Relaxed structures from a DFT study of these cases:
- an As vacancy with added 2 H near the interface of Al2O3 on Ga-terminated GaAs(001)
- an As vacancy near the interface of Al2O3 on Ga-terminated GaAs(001)

They can include metastable forms and reference structures, such as a clean host or a free molecule. Learned potentials proposed many of the starting structures, and made any amorphous part.

A periodic cell (Al56As47Ga56H4O95, charge -3), relaxed in r2SCAN:
258
Lattice="11.3358 0 0 0 11.3358 0 -0.0466 0.1965 31.2178" pbc="T T T"
O 1.719 4.067 0.242
Ga 8.666 8.7 0.157
Ga 2.581 8.824 0.232
Ga 8.166 2.749 0.266
Ga 5.801 5.5 0.323
Ga 0.138 11.254 0.315
Ga 5.27 0.473 0.493
Ga 2.857 2.9 0.992
As 9.819 4.292 1.377
As 1.267 7.152 1.465
As 7.069 7.26 1.479
As 4.107 10.053 1.701
As 9.899 10.054 1.731
As 1.338 1.323 1.918
As 6.967 1.458 1.872
As 4.37 4.439 1.948
Ga 8.46 5.731 2.931
Ga 11.214 2.952 3.004
Ga 2.695 5.837 3.048
Ga 5.612 8.595 3.01
Ga 11.297 8.524 3.061
Ga 8.449 0.032 3.201
Ga 5.694 2.959 3.341
Ga 2.784 11.334 3.309
As 1.327 4.335 4.443
As 9.851 7.112 4.445
As 9.841 1.546 4.506
As 4.166 7.216 4.459
As 7.004 9.942 4.524
As 4.2 1.496 4.616
As 7.132 4.421 4.571
As 1.323 9.908 4.588
Ga 11.248 0.077 5.936
Ga 11.265 5.725 5.92
Ga 5.588 5.79 5.92
Ga 8.442 8.52 5.933
Ga 5.628 0.058 5.995
Ga 2.726 2.929 5.96
Ga 8.466 2.928 5.995
Ga 2.788 8.557 5.995
As 4.182 4.347 7.325
As 1.35 7.129 7.349
As 9.842 9.977 7.331
As 1.321 1.483 7.357
As 7.038 1.494 7.37
As 9.879 4.324 7.378
As 7.006 7.157 7.37
As 4.2 9.984 7.378
Ga 2.76 0.058 8.787
Ga 8.448 0.058 8.806
Ga 5.58 2.907 8.783
Ga 11.232 2.872 8.827
Ga 2.772 5.737 8.793
Ga 8.422 5.714 8.8
Ga 5.626 8.598 8.835
Ga 11.278 8.568 8.785
As 4.176 1.467 10.171
As 9.834 1.451 10.247
As 1.348 4.301 10.16
As 7.015 4.283 10.203
As 4.174 7.175 10.198
As 9.838 7.154 10.165
As 1.359 9.979 10.199
As 7.049 10.004 10.225
Ga 2.721 2.855 11.585
Ga 11.257 5.722 11.573
Ga 5.613 5.757 11.597
Ga 5.655 0.135 11.663
Ga 8.305 2.772 11.725
Ga 2.773 8.583 11.687
Ga 8.546 8.635 11.676
Ga 11.24 11.317 11.693
As 4.122 4.321 12.907
As 9.864 4.256 12.94
As 1.299 7.115 13.033
As 7.012 7.205 12.976
As 4.261 9.999 13.041
As 1.328 1.495 13.052
As 7.027 1.337 13.245
As 9.752 10.123 13.161
Ga 5.481 2.898 14.325
Ga 8.446 5.712 14.26
Ga 2.866 0.14 14.43
Ga 2.706 5.619 14.387
Ga 11.266 8.677 14.395
Ga 11.173 2.884 14.531
Ga 5.693 8.609 14.581
H 8.445 10.393 15.409
As 9.733 1.278 15.639
As 6.99 4.341 15.602
As 4.138 7.021 15.705
As 9.813 7.084 15.769
As 1.573 9.948 15.788
As 1.294 4.315 15.935
As 4.05 1.684 15.974
Ga 7.037 10.11 15.978
Ga 0.121 0.203 16.942
Ga 8.253 2.739 16.876
Ga 5.675 5.736 17.066
Ga 5.739 0.383 17.184
Ga 0.111 6.012 17.256
Ga 2.821 8.279 17.296
Ga 2.31 2.704 17.544
Ga 8.368 7.909 17.501
H 7.788 9.432 17.543
O 6.851 1.833 17.945
O 6.685 7.118 17.934
O 1.063 7.606 17.87
O 1.223 1.261 18.183
H 4.945 4.809 18.152
O 8.632 3.671 18.446
O 11.083 10.429 18.423
O 4.233 8.371 18.619
O 4.635 11.135 18.658
Al 0.084 8.751 18.839
O 11.188 5.086 18.871
O 9.726 7.879 18.891
O 2.731 3.797 19.07
O 2.049 9.966 19.395
Al 7.471 2.489 19.495
Al 5.919 7.733 19.501
Al 1.013 11.378 19.541
Al 9.92 3.916 19.668
Al 3.736 9.682 19.735
Al 5.222 0.599 20.047
Al 4.363 3.794 20.04
Al 1.272 4.738 19.996
O 6.299 3.806 20.116
O 6.916 0.684 20.322
O 0.245 3.176 20.336
O 5.203 6.269 20.342
O 1.962 6.486 20.298
O 7.494 7.032 20.327
O 9.029 2.368 20.38
Al 9.061 7.69 20.549
O 6.116 9.308 20.484
O 4.373 2.07 20.626
O 0.076 8.591 20.653
Al 7.038 5.375 20.753
O 10.878 11.341 20.773
O 8.984 4.98 20.851
O 1.828 0.946 21.014
Al 3.593 6.624 20.999
O 8.823 9.38 21.079
O 3.761 8.42 21.163
Al 7.393 10.476 21.196
O 4.236 10.91 21.187
O 3.42 4.667 21.288
Al 9.714 1.175 21.355
Al 0.677 7.059 21.421
O 0.311 5.292 21.624
Al 10.471 9.828 21.571
Al 0.887 2.276 21.664
Al 3.397 1.088 21.762
O 9.935 7.16 22.091
O 8.587 0.249 22.242
Al 5.013 9.302 22.151
Al 9.971 5.292 22.356
O 6.766 5.28 22.53
O 10.766 1.876 22.63
O 2.136 2.852 22.801
O 6.487 10.345 22.843
O 3.579 6.527 22.927
Al 3.063 4.508 23.015
O 1.099 7.673 23.043
O 6.017 7.91 23.04
O 6.693 2.151 23.248
O 9.028 3.893 23.316
Al 5.415 6.22 23.332
O 10.787 9.724 23.322
O 3.99 0.894 23.434
Al 7.234 3.849 23.472
O 3.731 9.433 23.594
Al 7.658 0.377 23.74
O 4.684 4.352 23.675
Al 10.682 7.625 23.806
Al 2.71 7.916 23.755
Al 9.845 2.497 24
O 10.66 5.833 24.019
Al 7.111 8.92 24.058
Al 5.34 1.684 24.244
O 1.508 0.744 24.256
Al 3.09 10.923 24.442
Al 0.393 10.727 24.458
Al 1.556 2.632 24.581
O 2.076 4.487 24.558
O 8.24 10.225 24.581
O 8.79 7.836 24.683
O 8.766 1.427 24.839
O 11.173 3.112 24.965
O 1.766 9.766 25.043
O 5.322 6.306 25.095
O 6.414 0.538 25.193
O 6.859 4.241 25.151
Al 5.048 4.474 25.441
Al 10.899 4.832 25.39
O 2.372 7.228 25.466
Al 9.495 9.409 25.473
O 4.724 2.663 25.553
O 11.041 8.187 25.563
O 6.117 8.989 25.623
O 10.614 10.811 25.81
O 3.987 11.418 25.932
Al 2.277 5.503 26.003
Al 1.357 8.5 26.205
O 9.422 5.151 26.334
Al 5.88 7.366 26.342
Al 7.794 1.182 26.399
O 2.045 2.336 26.357
Al 5.649 10.561 26.353
Al 8.991 7.135 26.48
Al 3.712 1.749 26.598
Al 7.639 4.598 26.701
O 3.771 4.895 26.666
O 0.656 5.264 26.733
O 7.37 6.538 26.823
O 7.936 2.806 27.044
O 8.903 8.948 27.086
Al 10.545 11.105 27.537
O 6.688 0.185 27.6
O 4.637 7.261 27.592
Al 0.877 2.32 27.747
O 9.085 0.705 27.797
O 6.071 4.556 27.779
O 2.095 9.032 27.75
O 4.836 9.866 27.839
O 0.71 0.576 28.001
O 10.69 3.18 27.981
O 9.968 6.944 27.983
Al 10.424 5.202 28.083
O 4.356 1.7 28.219
Al 4.527 5.565 28.266
Al 9.032 2.669 28.426
Al 3.755 8.564 28.381
O 11.017 9.727 28.51
O 8.65 4.536 28.746
Al 9.668 8.57 28.755
Al 4.84 11.338 28.765
Al 1.429 10.37 28.908
O 1.87 2.855 29.101
O 3.072 5.387 29.156
Al 7.704 11.472 29.204
Al 6.971 4.875 29.278
O 3.026 11.308 29.279
Al 3.138 1.734 29.531
O 0.121 5.367 29.568
O 5.712 6.054 29.725
O 8.428 9.854 29.7
Al 1.728 4.585 29.792
O 8.298 1.859 29.87
O 3.526 8.495 30.059
O 6.019 11.465 30.076
H 10.791 0.957 30.389
O 9.79 7.736 30.455
O 1.185 10.148 30.692
O 6.899 4.214 30.902
O 3.942 1.975 31.053
Ga 10.865 6.267 31.136

A periodic cell (Al56As47Ga56H4O95, charge -3), relaxed in r2SCAN:
258
Lattice="11.3358 0 0 0 11.3358 0 -0.0466 0.1965 31.2178" pbc="T T T"
O 1.723 4.07 0.239
Ga 8.67 8.7 0.153
Ga 2.585 8.826 0.23
Ga 8.169 2.753 0.259
Ga 5.804 5.502 0.312
Ga 0.141 11.256 0.306
Ga 5.276 0.478 0.495
Ga 2.863 2.907 0.991
As 9.82 4.298 1.367
As 1.268 7.157 1.459
As 7.072 7.263 1.466
As 4.106 10.061 1.695
As 9.903 10.061 1.722
As 1.34 1.329 1.908
As 6.972 1.469 1.868
As 4.375 4.448 1.941
Ga 8.466 5.741 2.919
Ga 11.221 2.964 2.989
Ga 2.7 5.848 3.037
Ga 5.618 8.606 2.99
Ga 11.303 8.535 3.051
Ga 8.455 0.042 3.188
Ga 5.7 2.971 3.334
Ga 2.788 11.346 3.301
As 1.332 4.348 4.427
As 9.857 7.124 4.432
As 4.173 7.232 4.441
As 9.847 1.56 4.488
As 7.006 9.953 4.502
As 4.205 1.509 4.605
As 7.139 4.435 4.562
As 1.327 9.92 4.579
Ga 11.254 0.096 5.919
Ga 2.735 2.949 5.942
Ga 11.277 5.743 5.904
Ga 5.595 5.812 5.902
Ga 8.447 8.539 5.908
Ga 5.633 0.068 5.976
Ga 8.477 2.941 5.978
Ga 2.799 8.572 5.98
As 1.332 1.501 7.338
As 7.043 1.507 7.346
As 4.188 4.373 7.305
As 1.364 7.146 7.334
As 7.012 7.184 7.347
As 9.846 9.994 7.308
As 9.889 4.343 7.358
As 4.205 10.002 7.366
Ga 5.595 2.938 8.747
Ga 2.757 0.074 8.774
Ga 8.449 0.07 8.776
Ga 11.256 2.902 8.801
Ga 8.429 5.737 8.767
Ga 2.791 5.766 8.784
Ga 5.626 8.609 8.816
Ga 11.298 8.599 8.757
As 4.173 1.515 10.133
As 1.364 4.328 10.148
As 9.871 7.162 10.125
As 9.84 1.479 10.206
As 7.015 4.323 10.168
As 4.186 7.199 10.201
As 1.365 9.996 10.198
As 7.049 10.022 10.202
Ga 5.593 0.136 11.599
Ga 2.735 2.893 11.582
Ga 8.36 2.855 11.648
Ga 5.637 5.789 11.604
Ga 11.29 5.754 11.57
Ga 8.498 8.561 11.605
Ga 11.259 11.391 11.648
Ga 2.81 8.624 11.702
As 9.887 4.288 12.934
As 4.131 4.353 12.917
As 1.327 1.522 13.042
As 1.346 7.127 13.034
As 7.005 7.24 12.996
As 9.836 10.008 13.045
As 6.984 1.446 13.11
As 4.305 10.027 13.053
Ga 8.476 5.766 14.238
Ga 2.86 0.139 14.385
Ga 5.484 2.964 14.365
Ga 11.305 8.624 14.434
Ga 11.175 2.896 14.513
Ga 2.761 5.669 14.464
Ga 6.039 8.978 14.72
Ga 8.02 10.909 14.665
As 7.003 4.417 15.6
As 4.256 7.198 15.574
As 9.71 1.3 15.704
As 9.794 7.142 15.798
As 1.589 9.953 15.775
As 4.021 1.701 15.948
As 1.272 4.334 15.949
H 6.362 10.553 16.674
Ga 0.123 0.148 16.943
Ga 8.158 2.759 16.876
Ga 5.708 5.923 17.019
Ga 5.592 0.414 17.253
Ga 0.089 6.058 17.284
Ga 2.883 8.207 17.258
Ga 2.274 2.715 17.546
Ga 8.441 8.159 17.55
H 8.145 9.673 17.703
O 6.805 1.802 17.938
O 6.735 7.304 17.898
O 1.125 7.603 17.878
H 4.991 5.007 18.1
O 1.199 1.251 18.168
O 8.599 3.632 18.447
O 11.071 10.422 18.431
O 4.209 8.376 18.646
O 4.525 11.165 18.727
O 11.169 5.072 18.868
O 9.843 7.843 18.916
Al 0.215 8.775 18.899
O 2.738 3.77 19.092
O 1.969 9.926 19.415
Al 7.433 2.453 19.503
Al 5.946 7.77 19.489
Al 0.977 11.389 19.548
Al 9.89 3.902 19.664
Al 3.665 9.659 19.767
Al 1.241 4.73 19.994
Al 5.179 0.558 20.127
Al 4.344 3.74 20.083
O 6.258 3.795 20.097
O 6.883 0.67 20.328
O 0.221 3.156 20.317
O 1.952 6.461 20.318
O 7.514 7.029 20.302
O 8.995 2.351 20.387
O 5.225 6.307 20.35
Al 9.093 7.668 20.526
O 6.096 9.32 20.504
O 4.361 2.045 20.702
Al 7.001 5.388 20.736
O 0.115 8.597 20.712
O 8.969 4.963 20.848
O 10.858 11.332 20.78
O 1.806 0.944 21.003
Al 3.598 6.611 20.998
O 8.823 9.355 21.083
O 3.725 8.409 21.19
Al 7.393 10.457 21.202
O 4.175 10.885 21.244
O 3.454 4.668 21.304
Al 9.697 1.167 21.359
Al 0.666 7.036 21.451
O 0.309 5.254 21.634
Al 10.466 9.815 21.586
Al 0.868 2.277 21.656
Al 3.345 1.091 21.821
O 9.955 7.135 22.083
O 8.575 0.232 22.243
Al 4.992 9.293 22.167
Al 9.959 5.269 22.354
O 6.751 5.267 22.518
O 10.755 1.874 22.627
O 2.151 2.819 22.787
O 3.583 6.506 22.941
O 6.477 10.338 22.852
Al 3.077 4.497 23.024
O 6.011 7.901 23.045
O 1.097 7.64 23.074
O 6.688 2.137 23.249
O 9.017 3.878 23.313
Al 5.417 6.211 23.339
O 10.779 9.708 23.339
O 3.981 0.88 23.474
Al 7.224 3.839 23.465
O 3.727 9.41 23.626
Al 7.648 0.364 23.743
O 4.69 4.324 23.692
Al 10.677 7.604 23.817
Al 2.711 7.89 23.767
Al 9.837 2.487 24.003
O 10.648 5.81 24.019
Al 7.104 8.913 24.059
O 1.503 0.728 24.252
Al 5.34 1.678 24.257
Al 0.391 10.712 24.468
Al 3.089 10.901 24.473
Al 1.556 2.611 24.581
O 2.074 4.464 24.551
O 8.236 10.213 24.581
O 8.795 7.824 24.679
O 8.762 1.413 24.839
O 11.173 3.095 24.963
O 6.869 4.234 25.147
O 5.328 6.292 25.101
O 1.758 9.759 25.072
O 6.412 0.525 25.199
Al 10.899 4.814 25.391
Al 5.061 4.46 25.457
O 2.371 7.211 25.479
Al 9.494 9.4 25.47
O 4.741 2.65 25.577
O 11.037 8.166 25.576
O 6.118 8.979 25.629
O 10.606 10.803 25.813
Al 2.276 5.483 26.001
O 3.986 11.402 25.959
Al 1.354 8.48 26.219
O 9.426 5.139 26.336
Al 5.885 7.355 26.346
Al 7.793 1.172 26.401
O 2.048 2.321 26.356
Al 5.653 10.549 26.364
Al 8.999 7.128 26.479
Al 3.717 1.738 26.61
Al 7.647 4.59 26.697
O 3.768 4.88 26.665
O 0.657 5.245 26.731
O 7.378 6.529 26.822
O 7.937 2.797 27.042
O 8.902 8.938 27.084
Al 10.544 11.097 27.539
O 6.691 0.177 27.604
O 4.637 7.252 27.589
Al 0.878 2.311 27.747
O 9.086 0.7 27.798
O 6.069 4.549 27.766
O 2.099 9.017 27.762
O 4.846 9.853 27.853
O 0.712 0.567 27.999
O 10.691 3.171 27.982
O 9.971 6.935 27.984
Al 10.422 5.192 28.083
O 4.36 1.694 28.23
Al 4.523 5.557 28.261
Al 9.033 2.659 28.423
Al 3.761 8.552 28.389
O 11.02 9.717 28.505
O 8.648 4.527 28.74
Al 9.669 8.563 28.752
Al 4.84 11.329 28.774
Al 1.43 10.361 28.906
O 1.871 2.849 29.101
O 3.067 5.386 29.149
Al 7.705 11.468 29.207
Al 6.968 4.867 29.268
O 3.026 11.302 29.283
Al 3.138 1.728 29.537
O 0.12 5.359 29.566
O 5.71 6.046 29.713
O 8.431 9.851 29.697
Al 1.727 4.581 29.789
O 8.299 1.855 29.87
O 3.539 8.486 30.068
O 6.023 11.461 30.08
H 10.798 0.956 30.375
O 9.793 7.734 30.452
O 1.185 10.143 30.688
O 6.898 4.212 30.893
O 3.946 1.977 31.054
Ga 10.867 6.267 31.132

A periodic cell (Al56As47Ga56H4O95, charge -1), relaxed in r2SCAN:
258
Lattice="11.3358 0 0 0 11.3358 0 -0.0466 0.1965 31.2178" pbc="T T T"
Ga 8.668 8.696 0.154
Ga 2.585 8.821 0.234
Ga 8.167 2.746 0.259
O 1.715 4.07 0.257
Ga 5.8 5.502 0.312
Ga 0.137 11.251 0.307
Ga 5.274 0.474 0.494
Ga 2.861 2.902 0.989
As 9.818 4.295 1.373
As 1.264 7.154 1.465
As 7.067 7.266 1.474
As 4.107 10.06 1.703
As 9.895 10.058 1.729
As 1.335 1.327 1.911
As 6.968 1.466 1.875
As 4.37 4.447 1.942
Ga 8.462 5.742 2.908
Ga 11.219 2.966 2.979
Ga 2.696 5.846 3.027
Ga 11.297 8.535 3.043
Ga 5.615 8.607 2.992
Ga 8.449 0.042 3.187
Ga 5.698 2.973 3.324
Ga 2.784 11.346 3.294
As 1.328 4.35 4.431
As 9.85 7.126 4.433
As 4.168 7.233 4.442
As 9.843 1.56 4.489
As 7 9.957 4.521
As 4.2 1.513 4.602
As 7.135 4.439 4.557
As 1.321 9.922 4.575
Ga 11.251 0.099 5.899
Ga 2.732 2.951 5.928
Ga 11.27 5.748 5.89
Ga 5.592 5.814 5.881
Ga 8.446 8.536 5.903
Ga 5.621 0.078 5.972
Ga 8.472 2.946 5.958
Ga 2.792 8.576 5.96
As 1.321 1.505 7.33
As 7.036 1.524 7.345
As 4.184 4.384 7.294
As 1.362 7.153 7.326
As 7.008 7.175 7.348
As 9.85 9.999 7.306
As 9.882 4.342 7.351
As 4.187 10.008 7.367
Ga 8.448 0.082 8.744
Ga 5.586 2.958 8.725
Ga 8.428 5.731 8.75
Ga 11.297 8.6 8.734
Ga 2.741 0.087 8.756
Ga 11.256 2.912 8.779
Ga 2.782 5.767 8.758
Ga 5.616 8.611 8.784
As 4.147 1.549 10.108
As 1.36 4.337 10.138
As 9.884 7.148 10.104
As 9.834 1.49 10.19
As 7.008 4.329 10.182
As 4.178 7.202 10.182
As 1.347 10.008 10.203
As 7.043 10.032 10.168
Ga 5.582 0.168 11.507
Ga 8.503 8.561 11.517
Ga 11.253 0.094 11.635
Ga 2.72 2.915 11.573
Ga 8.387 2.872 11.633
Ga 5.599 5.787 11.586
Ga 11.298 5.752 11.558
Ga 2.78 8.601 11.661
As 9.882 4.308 12.937
As 4.135 4.351 12.926
As 7.066 7.213 12.937
As 1.328 1.529 13.042
As 1.331 7.145 13.032
As 9.854 9.951 12.996
As 4.24 10.114 12.959
As 6.918 1.487 13.062
Ga 8.501 5.769 14.285
Ga 6.025 9.027 14.297
Ga 7.993 10.929 14.327
Ga 2.848 0.175 14.421
Ga 5.458 2.99 14.424
Ga 2.802 5.736 14.428
Ga 11.157 2.885 14.481
Ga 11.302 8.609 14.476
As 4.344 7.318 15.546
As 7.005 4.439 15.619
As 9.642 1.249 15.704
As 9.802 7.15 15.828
As 1.583 9.967 15.772
As 1.28 4.352 15.948
As 4.019 1.703 15.976
H 6.385 10.604 16.626
Ga 8.137 2.76 16.893
Ga 0.096 0.127 16.954
Ga 5.755 6.016 17.011
Ga 5.598 0.413 17.285
Ga 0.099 6.069 17.32
Ga 2.908 8.267 17.263
Ga 2.266 2.721 17.566
Ga 8.492 8.207 17.601
H 8.238 9.731 17.662
O 6.807 1.798 17.935
O 6.759 7.396 17.89
O 1.157 7.616 17.855
H 4.953 5.153 18.044
O 1.167 1.254 18.144
O 8.62 3.616 18.441
O 11.069 10.408 18.43
O 4.206 8.397 18.637
O 4.534 11.178 18.732
O 11.189 5.064 18.873
O 9.87 7.83 18.927
Al 0.273 8.782 18.928
O 2.767 3.76 19.08
O 1.962 9.92 19.391
Al 7.427 2.426 19.526
Al 5.958 7.773 19.515
Al 0.967 11.394 19.557
Al 9.899 3.889 19.676
Al 3.657 9.649 19.797
Al 1.253 4.731 20.03
Al 4.338 3.716 20.121
O 6.245 3.788 20.075
Al 5.169 0.547 20.16
O 6.878 0.671 20.325
O 0.234 3.148 20.313
O 5.217 6.299 20.344
O 1.942 6.47 20.323
O 7.519 7.012 20.286
O 8.999 2.34 20.386
Al 9.1 7.649 20.539
O 6.097 9.324 20.5
O 4.358 2.034 20.737
Al 7.002 5.374 20.741
O 0.13 8.599 20.728
O 8.974 4.954 20.847
O 10.851 11.322 20.776
O 1.802 0.942 20.987
Al 3.59 6.606 21.011
O 8.824 9.338 21.081
O 3.733 8.402 21.184
Al 7.396 10.447 21.216
O 4.15 10.873 21.247
O 3.41 4.657 21.301
Al 9.694 1.157 21.369
Al 0.655 7.028 21.475
O 0.315 5.236 21.645
Al 10.463 9.808 21.6
Al 0.864 2.269 21.665
Al 3.323 1.091 21.853
O 9.969 7.117 22.081
O 8.571 0.217 22.243
Al 4.989 9.28 22.193
Al 9.959 5.25 22.369
O 6.75 5.249 22.514
O 10.752 1.867 22.627
O 2.165 2.784 22.788
O 3.579 6.5 22.939
O 6.471 10.327 22.852
Al 3.071 4.486 23.036
O 6.016 7.885 23.042
O 1.094 7.624 23.093
O 6.684 2.119 23.252
O 9.013 3.86 23.311
Al 5.415 6.196 23.347
O 10.781 9.699 23.346
O 3.986 0.849 23.484
Al 7.219 3.821 23.473
O 3.725 9.388 23.632
O 4.69 4.323 23.683
Al 7.651 0.348 23.755
Al 10.674 7.588 23.841
Al 2.705 7.873 23.795
Al 9.835 2.474 24.013
O 10.644 5.793 24.026
Al 7.11 8.89 24.071
O 1.505 0.708 24.256
Al 5.342 1.65 24.268
Al 0.393 10.692 24.485
Al 3.092 10.878 24.489
Al 1.557 2.588 24.596
O 2.075 4.442 24.556
O 8.24 10.193 24.577
O 8.799 7.808 24.683
O 8.762 1.398 24.845
O 11.174 3.081 24.966
O 5.321 6.281 25.105
O 1.762 9.737 25.084
O 6.418 0.507 25.21
O 6.861 4.22 25.15
Al 10.894 4.799 25.404
Al 5.053 4.446 25.456
O 2.368 7.191 25.495
Al 9.492 9.387 25.484
O 4.73 2.637 25.568
O 11.036 8.154 25.59
O 6.118 8.962 25.633
O 10.605 10.79 25.825
Al 2.273 5.462 26.013
O 3.991 11.387 25.97
Al 1.353 8.462 26.241
O 9.422 5.126 26.345
Al 7.793 1.162 26.414
O 2.046 2.305 26.368
Al 5.88 7.341 26.356
Al 5.656 10.53 26.377
Al 8.995 7.111 26.492
Al 3.718 1.726 26.617
Al 7.639 4.577 26.701
O 3.768 4.861 26.673
O 0.655 5.228 26.74
O 7.372 6.513 26.826
O 7.939 2.788 27.049
O 8.896 8.922 27.093
O 4.632 7.234 27.598
Al 10.544 11.088 27.551
O 6.688 11.503 27.616
O 9.084 0.689 27.812
Al 0.879 2.299 27.762
O 6.072 4.535 27.781
O 2.101 9.002 27.78
O 4.85 9.836 27.865
O 0.712 0.555 28.014
O 10.692 3.16 27.992
O 9.968 6.921 27.996
Al 10.421 5.177 28.095
O 4.362 1.683 28.236
Al 4.526 5.54 28.269
Al 9.034 2.651 28.433
Al 3.764 8.537 28.404
O 11.019 9.705 28.515
O 8.655 4.514 28.761
Al 9.669 8.55 28.757
Al 4.845 11.318 28.778
Al 1.432 10.352 28.914
O 1.87 2.836 29.118
O 3.081 5.361 29.172
Al 7.706 11.459 29.214
Al 6.975 4.863 29.278
O 3.032 11.288 29.297
Al 3.142 1.716 29.542
O 0.124 5.352 29.576
O 5.72 6.048 29.72
O 8.431 9.842 29.708
Al 1.729 4.569 29.801
O 8.3 1.848 29.883
O 3.547 8.469 30.087
O 6.024 11.454 30.091
H 10.787 0.954 30.387
O 9.792 7.726 30.465
O 1.184 10.138 30.701
O 6.9 4.214 30.91
O 3.943 1.97 31.065
Ga 10.867 6.261 31.13
